Computed values

| crystal | space group | case | theory | hole eff. mass (directional harmonic avg.) [mₑ] | strain-induced change in total energy [meV atom⁻¹] | average in-plane normal stress (+ tensile, − compressive) [GPa] |
|---|---|---|---|---|---|---|
| YSc2In2N5 | #8 | (001) biaxial strain, ε = +1% | DFT-PBEsol | 0.709 | 2.555 | 3.412 |